DFT results

| Formula | Space group | System | Method | Remark | Result |
|---|---|---|---|---|---|
| bare Si(100) in the p(2×2) buckled-dimer reconstruction | - | Al atom (in AlCl2; bonded to 2 Cl, and to Si of the surface) of reacted AlMeCl2 (split into AlCl2 (on Si) and CH3 (on Si)), adsorbate coverage of 0.85 per nm² | PBEsol ΔSCF on r²SCAN+rVV10 geometries | not checked against measurements; other products may be lower | core-level Al 2p3/2 binding-energy shift (relative to Al bonded to C and 2 Cl in gaseous AlMeCl2) -1.89 eV |
| In<sub>2</sub>O<sub>3</sub> (bixbyite), (111) surface, no adsorbates | - | reaction In* + SiBr4(g) → [1 Si in In's place, with 1 Br adsorbed]* + InBr3(g) at a top In atom (originally bonded to 5 O), surface area of 1.78 nm² per cell | ωB97M-V//r²SCAN+rVV10 | not checked against measurements | ΔE of the conversion reaction -3.16 eV |
| clean Mo(110) surface | - | reaction MoOCl4 → MoOCl3* + Cl* at a full inhibitor layer of acetylacetone (enol) (bound by Hacac → C5H7O2* + ½ H2; 3.3 per nm²), 10 Pa gas pressure, 1.54 nm² cell | transition-state theory on r²SCAN+rVV10 | not checked against measurements; an unconfirmed saddle; each molecule is taken to wait as the bound ion; the adsorbed precursor is ionized, so this holds only at about one per cell; with estimated vibrations | Arrhenius parameter E<sub>a</sub> for the rate constant from the adsorbed state at 400 °C 1.12 eV; log10 of the pre-exponential factor for the reaction from the adsorbed state in s⁻¹ at 400 °C 12.2; log10 of the surface reaction rate constant relative to the adsorbed state, k in s⁻¹, T = 400 °C 3.8; log10 of the site-normalized forward reaction rate in s⁻¹ at 400 °C, treating the reaction as irreversible 3.7 |
| acid hydrolysis of the Si–N bond in the SiCN cluster model Si(OH)<sub>3</sub>-NHCH<sub>3</sub> by aqueous H<sub>3</sub>O⁺ | - | 1 M etchant, 3 more waters treated explicitly, associative channel | LC-ωPBE-D3(BJ)/SMD//B3LYP-D4 | this method missed its lab check | relative Gibbs energy of the pre-reactive complex (25 °C, separated reactants as zero) -15.6 kJ mol⁻¹; Gibbs free energy change at 25 °C from the separated reactants to transition state 1 (Si-O bond-forming step) -3.9 kJ mol⁻¹; free energy of the adduct intermediate relative to the isolated reactants at 25 °C -16.3 kJ mol⁻¹; Gibbs energy of the Si–N cleavage/H-transfer transition state TS2 at 25 °C relative to the reactants at infinite separation 19.8 kJ mol⁻¹; G(product complex) − G(separated reactants) at 25 °C -81.2 kJ mol⁻¹ |
| sapphire (aluminium oxide) | - | Mo at an interstitial site (Mo<sub>i</sub>) | DD-RSH-CAM | a lower state may be missing; the guest may have taken a host atom's site; this method missed its lab check on levels | ZPL energy for hole capture by the +2 charge state 6.05 eV; reorganisation energy λ for hole capture by a centre of charge +2 3.28 eV; vertical emission energy for radiative hole capture by the +2 state 2.77 eV; free-to-bound emission linewidth at 300 K (hole capture in charge state +2) 1.12 eV |
| decomposition of surface-bound Ni(PF<sub>3</sub>)<sub>4</sub> to surface-bound Ni(PF<sub>3</sub>)<sub>3</sub> and PF<sub>3</sub> on silicon-terminated NiSi<sub>2</sub>(111) | - | - | rev-vdW-DF2 | this method missed its lab check; only an estimate, as no saddle converged | activation energy from the adsorbed reactant 1.30 eV; saddle-point energy with respect to the gaseous reactant 0.81 eV |
| amorphous In-Ga-Zn-O (In:Ga:Zn = 1:1:2) | - | In atom (with a share of the trapped electrons; neighbours O at 2.10, 2.15, 2.19 and 2.31 Å; nearest metal In at 2.80 Å; 2.64 Å from the defect) at interstitial H (charge -1; as a hydroxyl; nearest metals Ga at 2.4 Å, In at 2.6 Å, Zn at 2.9 Å, Ga at 3.1 Å and Ga at 3.3 Å) | LAK ΔSCF on r²SCAN geometries | not checked against measurements; a learned potential made the glass; metals trap two of the electrons, and in HSE06 such forms are almost never as stable as charge +1; includes a lasting rearrangement of the glass; without the cell's charged background, about 0.2 eV higher per unit of positive charge | core-electron binding energy shift ΔCEBE of In 3d from the In mean in the defect-free film -0.43 eV |
| rutile TiO<sub>2</sub> with 1 Al_Ti and 1 H_i per 8-f.u. cell | - | most stable configuration found, cell and ions fully relaxed, P1 symmetry, ideal rutile axes (a ≤ b) | r²SCAN+rVV10 | this method missed its lab check; undoped rutile TiO2 comes out much too soft | wavenumber of the soft transverse optical phonon polarised along a 128 cm-1; polar soft-mode frequency ω<sub>SM</sub> along b 102 cm-1; polar soft-mode frequency ω<sub>SM</sub> along c 109 cm-1; soft-mode fraction of the ionic dielectric constant along a 0.16; soft-mode fraction of the ionic dielectric constant along b 0.22; c-axis soft-mode contribution normalized to the c-axis ionic dielectric constant 0.25 |
| additional O atom in a-Ir<sub>45</sub>Ta<sub>55</sub> | - | in one cell, at the highest saddle of the easiest endless path, with nearby atoms Ta 1.96, Ta 2.00, Ta 2.01, Ir 2.19 Å away | r2SCAN | a learned potential made the glass | net Bader charge of the oxygen atom -1.22 e; approximate volume change per added O atom 8.7 Å^3; maximum atomic displacement in the host (occurring for Ta) 0.49 Å |
| *WBr₅ → *WBr₄ + *Br over W(110) | - | - | optB88-vdW//rev-vdW-DF2 | the same calculation in rev-vdW-DF2 missed its lab check; it probably has a faster way to split; further bonds break past the saddle | activation energy from the adsorbed reactant 0.03 eV; saddle-point energy with respect to the gaseous reactant -5.90 eV |
| substitutional nitrogen impurity (N_O) in amorphous In-Ga-Zn-O of composition In:Ga:Zn = 10:1:1 | - | O site with d(O–Ga) = 1.86 Å and d(O–In) = 2.18, 2.24, 2.28 Å in the defect-free cell, ε<sub>F</sub> at CBM, μ = ½E(N<sub>2</sub>) and ½E(O<sub>2</sub>) | r2SCAN | a learned potential made the glass; not checked against measurements, and a related check on crystals missed; a single hole may be bound too weakly; one site in one model | energy required to form the defect in charge state 0 4.86 eV |
| aqueous cleavage of the Si-N bond of Si(NH2)2F-NHSiH3 (a cluster model of silicon nitride) by acetic acid | - | 1 M etchant, 3 more waters treated explicitly, associative channel | ωB97M-V/C-PCM//B3LYP-D4 | this method missed its lab check | relative Gibbs energy of the pre-reactive complex (25 °C, separated reactants as zero) 34.4 kJ mol⁻¹; Gibbs free energy change at 25 °C from the separated reactants to transition state 1 (Si-O bond-forming step) 44.4 kJ mol⁻¹; Gibbs free energy of the first intermediate (adduct) relative to the separated reactants at 25 °C 16.2 kJ mol⁻¹; ΔG of the second intermediate vs. separated reactants (adduct, 25 °C) -17.0 kJ mol⁻¹; ΔG(TS3, 2 H transfers) vs. separated reactants at 25 °C 0.9 kJ mol⁻¹; relative Gibbs energy of intermediate 3 (adduct, 25 °C, separated reactants = 0) -21.2 kJ mol⁻¹ |
| Ir (iridium) | Fm-3m | freestanding 1.11-nm-thick (111)-oriented thin film, 5 atomic layers thick, top surface covered by an ordered nitrogen overlayer at 7.8 atoms nm⁻² | RPBE on rescaled r²SCAN geometries | not checked against measurements | nitrogen adsorption energy ΔE<sub>ads</sub> per adatom (referenced to ½ N<sub>2</sub>, negative if favorable, without zero-point correction) 0.52 eV |
| amorphous InGaZnO<sub>4</sub> | - | O atom (bonded to 1 In, 1 Ga and 2 Zn; 3.89 Å from the defect) at interstitial H (charge +1; as a hydroxyl; nearest metals Zn at 2.4 Å, In at 2.7 Å, In at 2.9 Å, Zn at 2.9 Å and In at 2.9 Å) | r2SCAN | not checked against measurements; a learned potential made the glass; includes a lasting rearrangement of the glass; without the cell's charged background, about 0.2 eV higher per unit of positive charge; with the core hole its sign may differ | initial-state O 1s binding energy relative to the average for oxygen in the defect-free film 0.40 eV; O 1s binding energy shift in the initial-state approximation, relative to the same atom without the defect 0.39 eV |
| bare Ru(0001) | - | surface Ru atom (bonded to 9 Ru, and to C and Ru of the adsorbate; 0.2 Å above the adsorbate-free surface's top heavy atom; one of 2 alike) beside reacted RuCpEt(CO)2 (split into C8H10ORu (on Ru) and CO (on Ru)), coverage 0.99 per nm² | r²SCAN+rVV10 | other products may be lower | shortest Ru–Ru bond length 2.61 Å; d<sub>max</sub>(Ru–Ru) 2.81 Å; interatomic distance of the Ru-C bond (substrate to adsorbate) 2.05 Å; d(Ru–Ru) to the adsorbate 2.79 Å |
| t-ZrO<sub>2</sub> (100) slab in vacuum (P42/nmc, 8 cation layers) | - | indices for (a, b, c) = (3.6, 3.6, 5.2) Å, 2 H<sub>2</sub>O(ads) per 37 Å² on each side | PBEsol on r²SCAN+rVV10 geometries | not checked against measurements; sensitive to the arrangement of H | magnitude of the vacuum potential step across the slab 0.00 eV |
| cleavage of the Si–Ge bond by aqueous HF<sub>2</sub>⁻ in the Si(SiH<sub>3</sub>)<sub>2</sub>(OH)-GeH<sub>3</sub> cluster model of SiGe | - | 1 M etchant, 3 more waters treated explicitly, associative channel | LC-ωPBE-D3(BJ)/SMD//B3LYP-D4 | this method missed its lab check; no saddle was found, so a constrained structure stands in for it | Gibbs energy of the Si–Ge cleavage transition state (TS2) at 25 °C measured from the reactants at infinite separation 86.5 kJ mol⁻¹ |
| monoclinic HfO2 | P21/c | C on O's site next to N on O's site, charge +1, on the O site with 3 Hf at 2.04 to 2.14 Å, atom: C with 1 N at 1.30 Å and 4 Hf at 2.31 to 2.84 Å, part of the defect | PBEsol ΔSCF on r²SCAN geometries | such values missed their lab check | C 1s BE shift referenced to the C_i defect with charge +4 -7.31 eV |
| CuAl<sub>2</sub> (copper dialuminide) | I4/mcm | Si diffusion via vacancies, replacing aluminum, with an aluminum-site vacancy as its partner | PBEsol on r²SCAN geometries | the same calculation in r2SCAN missed its lab check; an upper bound | Q at fixed vacancy concentration 0.81 eV |
| the gas-phase dissociative electron attachment e⁻ + SbHMe → SbH⁻ + CH3 | - | - | PBE0-D3(BJ)//ωB97X-D3(BJ) | not checked against measurements | thermodynamic threshold (T = 0 K) 0.97 eV |
| dissociation step *SiI<sub>2</sub>CH<sub>2</sub>CHCH<sub>2</sub> → *CH<sub>2</sub>CHCH<sub>2</sub> + *SiI<sub>2</sub> on the (100) facet of CoSi terminated by both Co and Si | - | - | optB88-vdW//rev-vdW-DF2 | the same calculation in rev-vdW-DF2 missed its lab check; a pose with a barely broken bond is lower; close to its periodic image, so may depend on the cell's size | activation energy from the adsorbed reactant 0.78 eV |
| amorphous In-Ga-Zn-O (In:Ga:Zn = 3:1:1) | - | O atom (neighbours Ga at 1.91 Å (which has 4 O), Zn at 2.01 Å (4 O), Zn at 2.02 Å (4 O), In at 2.47 Å (6 O)), melt-quench model no. 1, without defects, 1 eV smearing, energy calibration from the experimental ZnO peak position | r²SCAN with half a core hole | not checked against measurements; a learned potential made the glass | O K-edge peak absorption cross section (single peak) 1.13 Mb |
| a 5-layer stack of BN in Ab Bc Ab Ca Ab stacking | - | sites lettered from the bottom, anions in capitals | r²SCAN+rVV10 | not checked against measurements | interlayer E<sub>bind</sub> (per interface) 21.53 meV Å⁻² |
| amorphous In-Ga-Zn-O (In:Ga:Zn = 4:2:3) | - | O atom (bonded to 2 In and 2 Zn; 3.97 Å from the defect) at interstitial H (charge +1; as a hydroxyl; nearest metals Ga at 2.4 Å, In at 2.7 Å, Ga at 2.8 Å, In at 2.8 Å and In at 2.8 Å) | LAK on r²SCAN geometries | such values missed their lab check; a learned potential made the glass | C_Q (e²qQ/h) of ¹⁷O 2.50 MHz |